Crystal  Case  Functional  Remark  Closest bonding distance of adsorbate Ru to surface Ga [Å]  Closest bonding distance of adsorbate C to surface N [Å]  Maximum adsorption-induced Ru–C bond length change [Å]  Maximum adsorption-induced C–C bond length change [Å]  Maximum adsorption-induced C–H bond length change [Å]
RuCp2 adsorbed on bare GaN(10-10)  coverage 1.01 per nm², intact  r2SCAN+rVV10  partly dissociated, with a bond stretched by over 18%  2.53  1.48  0.585  0.094  0.054